First-principles data

(010)-oriented Bi4PO4Cl surface (C2/m), t_film = 7.7 Å; PBE (remark: doubtful: it includes the strain energy of another functional's geometry); surface energy per unit area: 0.47 J m⁻²
(10-10)-oriented PdNiSi surface (P-62m), t_film = 21.1 Å; MACE-MPA-0 (machine-learned potential); surface energy per unit area: 1.66 J m⁻²
Pt3S2Se4 (Cm), (010) surface, 3.7 Å film; PBE (remark: doubtful: it includes the strain energy of another functional's geometry); surface energy per unit area: 0.59 J m⁻²
(10-10)-oriented wurtzite indium(III) antimonide surface (P6_3mc), t_film = 15.9 Å; SevenNet-0 (machine-learned potential); surface energy per unit area: 0.29 J m⁻²